r²SCAN run on Y2Rh3Ge (R-3m, No. 166) finished: shear modulus = 55 GPa, Young's modulus = 147 GPa
r²SCAN run on V3B2 (P4/mbm) finished: density = 5.93 g/cm³, energy above competing phases = -61 meV/atom, cohesive energy = 6.08 eV/atom, states at Fermi level = 0.31 per eV per atom; vs observed: density 5.6 g/cm³ (U3Si2 type)
Meep, on r2SCAN with the gap of HSE06 run on Pb2ZrTiO6 (I4mm, No. 107) finished: efficiency of a flat lens's zone at 633 nm = 54.3 %
r2SCANh run on AgCu2TaS4 (P-42m, No. 111) finished: volume = 23.1 Å³/atom
r²SCAN run on LaBiO4 (C2/c) finished: lattice thermal conductivity in its best direction at 300 K by the Boltzmann equation in r2SCAN = 5.42 W/(m K)
optB86b-vdW run on Zr2Si (I4/mcm, No. 140) finished: formation energy = -0.80 eV/atom; vs observed: formation enthalpy -210 kJ/mol (298 K)
anisotropic Eliashberg theory in r2SCAN run on Mo2Si (P-31m, No. 162) finished: superconducting temperature by anisotropic Eliashberg theory in r2SCAN = 0.3 K
r²SCAN run on Mg3Rh4B2 (Cmmm, No. 65) finished: bulk modulus = 137 GPa
r²SCAN run on Cu2PSe3 (Imm2, No. 44) finished: formation energy = -0.15 eV/atom
r2SCAN+rVV10 run on Bi2AsSe (R-3m, No. 166) finished: volume = 27.2 Å³/atom
HSE06 run on Hf2InN (P6_3/mmc, No. 194) finished: calculated band gap = 0.00 eV
r2SCAN+rVV10 run on Y5CuTe4 (I4/m, No. 87) finished: density = 6.03 g/cm³, energy above competing phases = 33 meV/atom, cohesive energy = 4.89 eV/atom, states at Fermi level = 0.32 per eV per atom
Ziman's formula (on r2SCAN's electron-phonon coupling, with PBEsol's spin-orbit correction) run on ScHfN2 (I4_1/amd, No. 141), spin-orbit: if heavy finished: rise of the phonon-limited resistivity with temperature at 300 K in r2SCAN, with any correction for spin-orbit coupling = 0.476 % per K
HSE06 run on MgZn4Te5 (I-4, No. 82) finished: volume = 29.9 Å³/atom
r²SCAN run on Zr4Cu2In5 (I4/mmm), (001) surface finished: surface energy = 0.62 J/m2
r²SCAN run on epsilon-Ag3Sn(100) (Pmmn, No. 59) finished: work function = 4.52 eV
r²SCAN run on LiCa3Ga3 (C2/m, No. 12) finished: density = 3.22 g/cm³, energy above competing phases = 33 meV/atom, cohesive energy = 2.77 eV/atom, states at Fermi level = 0.60 per eV per atom
r2SCANh run on CaSnSiO5 (C2/c, No. 15) finished: electronic permittivity = 3.10, lowest optical vibration at Γ = 23 cm⁻¹, highest vibration at Γ, with the longitudinal shift = 1021 cm⁻¹
r2SCAN+rVV10 run on HoIr3Ge7(11-20) (R-3c, No. 167) finished: work function = 4.17 eV
PBEsol run on Hf3C2N (Immm, No. 71) finished: net magnetic moment = 0.00 μB/atom
HSE06 run on Zn2TeS (Cm) finished: calculated band gap = 2.15 eV; vs observed: ZnS0.5Te0.5 (alloy): band gap 2.36 eV
r2SCAN+rVV10, with independent particles run on Li5InSn (R3m, No. 160) finished: film's extinction coefficient k at 193 nm = 1.76, film's refractive index n at 193 nm = 0.52, thickness for an optical density of 3 at 193 nm = 67 nm
Boltzmann equation in the hybrid HSE06 run on MgVO3 (Cmcm, No. 63), temperature: 300 (remark: without scattering by spins) finished: mean lattice thermal conductivity at 300 K by the Boltzmann equation in HSE06 = 14.76 W/(m K), lattice thermal conductivity in its worst direction at 300 K by the Boltzmann equation in HSE06 = 12.70 W/(m K), ratio of the best direction's lattice thermal conductivity to the worst's at 300 K by the Boltzmann equation in HSE06 = 1.25
r²SCAN run on ScNb2B6(20-21) (P6/mmm, No. 191) finished: surface energy = 2.87 J/m2